First-principles data

As measured, Fe (Im-3m) has a bulk modulus of 160 GPa (approximate value). Calculations on bcc Fe in Im-3m with DFT-PBEsol yield a K0 of 218 GPa.